DFT results

amorphous In-Ga-Zn oxide (In:Ga:Zn = 1:1:4), O atom (neighbours Zn at 1.99 Å (which has 3 O), In at 2.16 Å (5 O), Zn at 2.16 Å (4 O), In at 2.39 Å (6 O); 2.31 Å from the defect) at an O vacancy holding two H (charge +1; as two H on metals; the missing O was bonded to 2 In and 2 Zn; nearest metals Zn at 2.0 Å, In at 2.0 Å, Zn at 2.2 Å, In at 2.9 Å and Ga at 3.0 Å) by LAK on r2SCAN geometries (remark: a learned potential made the glass; the structure isn't a minimum in HSE06; this form is never the stable one in HSE06) => s-orbital spin population in the atom's PAW sphere 0.008 electrons, p component of the local spin magnetization in the PAW sphere 0.160 electrons
the gas-phase dissociative electron attachment e⁻ + Se(CF3)2 → Se(CF3)⁻ + CF3 by r2SCAN-D4//ωB97X-D3(BJ) (remark: not checked against measurements) => thermochemical reaction threshold ΔE(0 K) -0.32 eV
an isolated pair of neutral Mg and Zn atoms, lowest electronic state found, classical scattering by the repulsive part of the potential, Zn striking Mg at rest, by laboratory energy by scalar-relativistic r2SCAN (remark: not checked against measurements) => nuclear contribution to the stopping cross section at 369 eV 421 eV Å², nuclear contribution to the stopping cross section at 1107 eV 748 eV Å², nuclear contribution to the stopping cross section at 3690 eV 1200 eV Å², nuclear contribution to the stopping cross section at 11070 eV 1650 eV Å²
amorphous Ga-Zn oxide (Ga:Zn = 5:1), O atom (bonded to 2 Ga and 1 Zn; 2.11 Å from the defect) at an O vacancy (charge +2; the missing O was bonded to 3 Ga and 1 Zn; nearest metals Ga at 1.9 Å, Zn at 2.4 Å, Ga at 2.4 Å, Ga at 2.5 Å and Ga at 3.2 Å) by r2SCAN meta-GGA (remark: such values missed their lab check; a learned potential made the glass) => ¹⁷O quadrupolar coupling constant C_Q 5.99 MHz, asymmetry parameter η of the electric field gradient tensor 0.65
bare Mo(110), reaction Mo(CO)6 → Mo(CO)5* + CO* at a full inhibitor layer of bis(dimethylamino)dimethylsilane (bound by SiMe2(NMe2)2 → SiC6H17N2* + ½ H2; 2.0 per nm²), 1.54 nm² cell, gas at 10 Pa by transition-state theory on rev-vdW-DF2//r2SCAN+rVV10 (remark: not checked against measurements; from a constrained structure, not a true saddle; the inhibitors move aside, over an unknown barrier; the top may be a constrained point on the way into the layer; with estimated vibrations) => Arrhenius activation energy of the surface reaction starting from the adsorbed state at 250 °C 0.89 eV, log10[k(250 °C)/s⁻¹] for the adsorbed precursor state reacting 2.2, decadic logarithm of the reverse reaction rate constant, k in s⁻¹, at 250 °C -17.2, decadic logarithm of the reaction probability per incident molecule at 250 °C -11.1
Ti2N in P4_2/mnm, #136, carbon hopping between interstitial positions, in its stable configuration C displaces N and occupies its site, along [001], where diffusion is fastest, CH4 and H2 partial pressures of 1 bar each, dilute limit assumed, compound formation neglected by RPBE + harmonic transition-state theory on rescaled r2SCAN geometries and vibrations (remark: not checked against measurements; the lowest interstitial has a host atom off its site, which may take a high barrier to reach; in the undisturbed crystal it would dissolve less, bind to vacancies much more strongly and perhaps move faster; reaching this path from the most stable site may cost more) => log10 permeability in atoms/(m·s) at 100 °C 7.4
an isolated pair of neutral Te and La atoms, lowest electronic state found, relative to the separate atoms by scalar-relativistic r2SCAN (remark: not checked against measurements; r2SCAN's free La atom has a configuration that isn't the lowest in CCSD(T)) => V(r = 2 Å) 5.027 eV, V(r = 2.2 Å) -0.678 eV, V(r = 2.4 Å) -3.331 eV
reaction SiCl2N(C(CH3)(NCH3))(CH3)* → Me-amd* + SiCl2* on Ni/Si-terminated NiSi(010) (axes b < a < c), Me-amd: N,N'-dimethylacetamidinate by r2SCAN+rVV10//rev-vdW-DF2 (remark: not checked against measurements) => reaction energy with each species adsorbed separately -0.77 eV
wurtzite AlN with Hf on 18.8% of the cation sites and compensating vacancies on 6.25% of the cation sites, stress-free, one quasi-random Al36Hf9N48 cell by r2SCAN+rVV10 (remark: this method missed its lab check) => kt2 (electromechanical coupling) 20.9 %
encounter complex in the gas-phase protolytic reaction of BCl3 with H2O2 yielding BCl2OOH and HCl, 2S+1 = 1 by ωB97X-D3(BJ) => B–Cl separation for the bond that undergoes scission in the reaction 1.83 angstrom, B-Cl MBO (bond broken on reaction) 1.13, H–O separation for the bond that undergoes scission in the reaction 0.99 angstrom, H-O MBO (bond broken on reaction) 0.91, B-O internuclear distance for the bond formed in going from reactants to products 1.68 angstrom, MBO(B–O) for the bond formed during the reaction 0.71
m-HfO2, substitutional tungsten impurity at the hafnium site (W(Hf)), total magnetic moment 0 μB for q = +2 and 1 μB for q = +1 by HISS + one-dimensional multiphonon theory with HSE06 coupling (remark: other routes probably dominate; such values missed their lab check badly, and real capture can be far faster) => electron capture cross section by direct multiphonon emission at room temperature for the defect in charge state +2 1.1e-24 cm²
Cl-terminated Si(111) with one Cl per top-layer Si atom, etch step F(g) → F (on its neighbour Si), with the surface's Si-Si parted (the first reaction of F• near the Si-Si back bond of (*Si)2SiCl2; once the site has reacted with 1 Cl2), surface unit cell of 1.15 nm² by rev-vdW-DF2//r2SCAN+rVV10 (remark: r2SCAN+rVV10 missed its lab check on barriers; a barrierless path may exist; an adsorbed atom starts beneath the surface; another bond may react more easily; includes the strain of a crowded layer; its electronic state is in doubt; semilocal DFT tends to lower or remove radicals' barriers; the etchant has already bound at the start; the saddle covers only part of the step; the saddle may be that of another motion) => energy barrier for the back reaction 1.03 eV
AlH2(hfac) adsorbed on the Ru(0001) surface, hfac: hexafluoroacetylacetonate by RPBE//rev-vdW-DF2 (remark: the same calculation in rev-vdW-DF2 missed its lab check on binding energies; some starts fell apart, so it may be short-lived) => harmonic ΔG_ads at 200 °C, 10 Pa 0.15 eV, harmonic ΔG_ads at 300 °C, 10 Pa 0.46 eV, harmonic ΔG_ads at 400 °C, 10 Pa 0.77 eV
HfZrO4 in Cmmm, #65, silicon in an interstitial position (Si(i)), atoms exchanged with reservoirs of the pure elements by rev-vdW-DF2 with HSE06 band edges (remark: a lower state may be missing; an unsure finite-size correction; not checked against measurements) => defect formation energy at mid-gap -1.10 eV, energetically most favorable charge state, Fermi level halfway between VBM and CBM 4 e
hexagonal GaN, vacancy–fluorine complex (V(Ga)–F(N)), charge +2, spin 3/2, about Cs symmetry, nucleus: N with 4 Ga at 1.94 to 1.96 Å, 2.98 Å from the atom with the most spin, mean of 2 alike by HSE06 hybrid DFT (remark: a state with opposed spins is lower; the ground state is unsure) => isotropic ¹⁴N hfcc 1.64 MHz, ¹⁴N anisotropic hyperfine constant b (A∥ = a + 2b) 0.82 MHz, ¹⁴N NQCC 0.13 MHz, η_Q 0.75, integrated spin magnetization in the atom's Voronoi volume 0.043 electrons, s-orbital spin population in the atom's PAW sphere 0.002 electrons
reaction Ru(tmm)(CO)2* → Ru(tmm)(CO)* + CO* on Al-terminated RuAl(100), tmm: trimethylenemethane by rev-vdW-DF2 (remark: this method missed its lab check; a bond is so stretched that an adsorbate may be little more than its pieces; the barrier may be far too high, as the path may not begin at the reactant's lowest pose) => barrier height from the adsorbed reactant to the transition state 1.44 eV
calcium-doped tetragonal ZrO2 (space group P42/nmc) with Ca on 3.12% of its cation sites and compensating vacancies on 1.56% of its O sites, epitaxially strained to the (001) plane of the polar phase at -3% biaxial strain, in its own lowest-energy orientation, single Zr31CaO63 SQS by r2SCAN+rVV10 => cell volume per cation 32.90 Å^3, in-plane film stress, averaged over the two in-plane directions (tensile > 0) -8.7 GPa
attack of HF(aq) that breaks the Si–N bond of Si(NH2)2F-NHSiH3 (a cluster representing silicon nitride), 2 additional explicit H₂O, etchant at 1 mol L⁻¹, alternative pathway (associative) rather than the lowest found by LC-ωPBE-D3(BJ)/SMD//B3LYP-D4 (remark: this method missed its lab check; the vibrations don't confirm a saddle; ωB97M-V's Si-N barriers are far below those from measured etch rates) => ΔG‡(25 °C, largest rise from reactants or any earlier minimum) 54.6 kJ/mol
initially bare wurtzite ZnO(10-10) after substituting 2 Cl for each of 6.0 O per nm², reaction O(surface) + Cl2(g) → 2 Cl(surface) + 1/2 O2(g), surface unit cell of 1.34 nm² by HSE06//r2SCAN+rVV10 (remark: not checked against measurements) => mean reaction energy between zero coverage and this coverage -1.46 eV
Sn-doped Sr3Ti2O7 (Ruddlesden-Popper phase, 2 Ti replaced per 2 formula units), lowest arrangement found, stress-free, space group P21/m, the ideal Ruddlesden-Popper cell's axes a ≤ b, single domain at 0 K and fixed strain by r2SCAN+rVV10 with PBEsol's Born charges and ε∞ (remark: this method missed its lab check) => minimum eigenvalue of the total (electronic + ionic) dielectric tensor 17.7, second-largest principal static dielectric constant 23.8, largest principal static dielectric constant 31.4
non-crystalline InGaZnO4, O atom (bonded to 1 In, 1 Ga and 1 Zn; 3.47 Å from the defect) at an O vacancy holding one H (charge -1; as H on metal; the missing O was bonded to 3 In and 1 Ga; nearest metals Ga at 2.0 Å, Ga at 2.2 Å, In at 2.3 Å, In at 2.3 Å and In at 2.9 Å) by r2SCAN meta-GGA (remark: such values missed their lab check; a learned potential made the glass; metals trap two of the electrons, and in HSE06 such forms are almost never as stable as charge +1; includes a lasting rearrangement of the glass) => ¹⁷O quadrupolar coupling constant C_Q 5.14 MHz, asymmetry parameter η of the electric field gradient tensor 0.62
Pb2ZrTiO6 in R3m, #160, substitutional tungsten impurity at the zirconium site (W(Zr)) by DD-RSH-CAM (remark: a further charge may be stable) => most positive stable charge state 2 e, lowest stable charge state 0.00 e
Nb3B3C in Cmcm, #63, crystal structure from r2SCAN, cell edges c, a, b in order of increasing length by r2SCAN meta-GGA => v_F (Fermi-surface average) 5.77 ×10⁵ m/s
skutterudite BaRu4Sb12, r2SCAN-relaxed structure by LAK => G/A (ballistic) across (001) 0.117 ×10¹⁵ S/m², G/A (ballistic) across (110) 0.122 ×10¹⁵ S/m², G/A (ballistic) across (111) 0.125 ×10¹⁵ S/m²
gas-phase formation of RhH(CO)2 and BH2CH2CHCH2 from Rh(CH2CHCH2)(CO)2 and BH3 via ligand exchange by r2SCAN-D4//ωB97X-D3(BJ) (remark: not checked against measurements) => heat of reaction ΔH at 298 K 101.4 kJ/mol
gaseous In(SiH3), name: (silyl)indium by r2SCAN-D4//ωB97X-D3(BJ) (remark: not checked against measurements) => VIE 7.36 eV, adiabatic ionization energy 7.08 eV, electron affinity at the fixed neutral geometry 0.80 eV, adiabatic electron affinity 0.88 eV, vertical detachment energy (VDE) of the anion 0.90 eV
single gas-phase pair of neutral Nb and Tl atoms, lowest of the calculated electronic states by scalar-relativistic r2SCAN => HOMO eigenvalue at an interatomic distance of 2.4 Å -3.65 eV, HOMO eigenvalue at an interatomic distance of 2.6 Å -3.53 eV
w-AlN, substitutional zinc impurity at the aluminum site (Zn(Al)), total magnetic moment 1 μB for q = 0 and 0 μB for q = -1 by DD-r2SCAN => configuration coordinate displacement ΔQ for the 0/-1 transition 1.83 amu^½ Å, largest shift in atomic position between the relaxed 0 and -1 charge states 0.20 angstrom
amorphous phase of In-Ga-Zn-O with 4:2:3 cation stoichiometry, Zn atom (bonded to 4 O at 1.91 to 2.09 Å), melt-quench model no. 6, without defects by r2SCAN with semicore states (remark: such values missed their lab check; a learned potential made the glass) => zinc-67 quadrupolar coupling C_Q -22.5 MHz
AlHBr_ad → AlBr_ad + H_ad on Al-terminated γ-TiAl (110) by RPBE//rev-vdW-DF2 (remark: this method puts whole depositions too far uphill) => reaction energy with each species adsorbed separately -0.42 eV
amorphous SiBCN (hydrogen content 8 at.%, cell composition Si28B24N54C8H10), one CO molecule, at the limiting constriction of one cell, ringed by 8 Si, 3 B and 11 N atoms, centre 2 Å from the nearest atom of the unperturbed matrix, nearest contact O–H at 2.20 Å by r2SCAN on r2SCAN+rVV10 geometries (remark: not checked against measurements; the glass is a bond-switching model; for the intact gas, which may also react with the glass) => E_TS − E_gas for permeation (TS: highest point of the easiest path through the glass, gas: free-gas reference state) 1.28 eV
defect complex of an oxygen vacancy and an added fluorine atom near the a-Al2O3/a-InGaZnO4 heterointerface, d_int = 2.4 Å (in a-InGaZnO4, from interface #1) by r2SCAN meta-GGA (remark: one site in one model; shallow levels aren't counted) => stable defect charge from VBM to CBM of amorphous InGaZnO4 1 e